First-principles data

With DFT (r2SCAN), we obtain for the (20-1) face of Zr2ON2 [C2/m] an IP of 6.14 eV.

Calculations on the (001) surface of Ba2Ca2As2O [I4/mmm] with DFT (r2SCAN) yield an IP of 2.38 eV.

With r2SCAN+rVV10, we obtain for the (010) face of diselenium diiodide (Se2I2) [Aea2] an IP of 5.73 eV.

With DFT (r2SCAN), we obtain for the (100) face of VTaO5 [Pnma] an IP of 8.55 eV.